With TM, we obtain for SrCd2Ag3 (P6/mmm) a density of states within about 0.2 eV of the Fermi level of 0.323 states/eV per atom.
Calculations on tetragonal SrRu2BGe2 (P4/mmm, #123) with SOGGA yield a formation energy of -0.5 eV per atom.
With PET-OMat-S (machine-learned potential), we obtain for trigonal Mg3HgSe2Te2 (P3m1, #156) (on the lattice of Cd3HgSe2Te2) (remark: without LO-TO splitting) a highest zone-center phonon of 264 cm⁻¹.
Calculations on cubic MgRh3B (Pm-3m, #221) with PBEsol yield a lowest optical phonon at the zone centre (negative if imaginary) of 112.5 cm⁻¹, an electron-phonon coupling constant λ of 0.392 and an electrons' mean free path at 300 K of 4.961 nm.
With MACE-MPA-0 (machine-learned potential), we obtain for tetragonal RhAu2Zn3 (P4/mmm, #123) (remark: without LO-TO splitting) a highest zone-center phonon of 176 cm⁻¹.
Calculations on trigonal MgAl2ZrO6 (P-3m1, #164) with r2SCAN (remark: doubtful) yield a hole mass (harmonic mean over directions) of 2.122 m_e.
Calculations on trigonal PbZnSeTe (P3m1, #156) with BLYP yield a hole mass (harmonic mean over directions) of 0.334 m_e.
With PBEsol, we obtain for hexagonal YAuIn (P-62m, #189) (on the lattice of YPdIn) a lowest optical phonon at the zone centre (negative if imaginary) of 76.56 cm⁻¹.
With CHGNet 0.3.0 (machine-learned potential), we obtain for cubic IrAg7 (Fm-3m, #225) (-1.5% biaxial strain in the (001) plane) an energy relative to the unstrained cell of 2.055 meV/atom and a mean in-plane stress, positive in tension of -1.268 GPa.
With r2SCAN, we obtain for rhombohedral Mg2Zn3S4Se (R3m, #160) a density of 3.502 g/cm³, a mean distance to the nearest neighbour of 2.371 Å, a lattice constant a of 3.924 Å, a lattice constant c of 48.21 Å and a mean distance from the Mg site to its 4 nearest neighbours of 2.444 Å.
With LDA, we obtain for rhombohedral Mg2BiN (R-3m, #166) a bulk modulus of 79 GPa.
With PBE0-1/3, we obtain for orthorhombic Li2PbSSe2 (Cmc21, #36) a lowest optical phonon at the zone centre (negative if imaginary) of 42.49 cm⁻¹.
With HSE06, we obtain for triclinic KB3S5 (P1, #1) a lattice constant a of 5.473 Å, a lattice constant b of 6.059 Å, a density of 1.999 g/cm³, a mean distance to the nearest neighbour of 1.979 Å, a shortest distance from B to its first shell of neighbours of 1.764 Å and a longest distance from B to its first shell of neighbours of 1.947 Å.
With MGGAC, we obtain for rhombohedral Cu4Ni2Sn3Sb3 (R32, #155) a density of states within about 0.4 eV of the Fermi level of 0.377 states/eV per atom.
With LDA, we obtain for Al3B2As5 (Imm2) a calculated band gap of 0.5 eV.
With r2SCAN, we obtain for monoclinic HfZr3N4Se2 (Cm, #8) a formation energy of -1.9 eV per atom.